First-principles data

rev-vdW-DF2 gives a single Co adatom on one-layer WS2 (remark: the same calculation in r2SCAN+rVV10 missed its lab check on metal adatoms) an E_ad, free-atom reference (negative for exothermic adsorption) of -2.505 eV.
RPBE predicts that tetragonal WSi2(110)/TiN(111) CSL heterointerface (Ti-terminated TiN) with interstitial N (1 solute per 0.71 nm², 4:9 surface unit cell match, twist angle 0.2°, TiN strain 1.2% and 0.4%) (remark: not checked against measurements; an idealized interface, with no sites tried inside the TiN) has a segregation energy at the most stable site, relative to an interstitial site in bulk WSi2 (negative = favourable) of -3.46 eV.
r2SCAN+rVV10//rev-vdW-DF2 predicts that CH3CO on Ir(111) (remark: the same calculation in rev-vdW-DF2 missed its lab check) has a formation energy relative to CH4(g), H2O(g) and H2(g) of 1.37 eV.
r2SCAN+rVV10 gives charge-compensated Al/Gd co-doped polar orthorhombic ZrO2 (Pca2_1) with Al on 3.12% and Gd on 3.12% of cation sites and vacancies on 1.56% of O sites (fully relaxed, one Zr30AlGdO63 SQS, uniform switching through the tetragonal P4_2/nmc structure) (remark: not checked against measurements) a switching barrier E_b of 21.0 meV per formula unit, an energy of the polarization-reversed state with respect to the starting state, for a fixed dopant arrangement of 8.5 meV per formula unit and a c-axis spontaneous polarization, half the polarization change on switching of 43.8 μC cm⁻².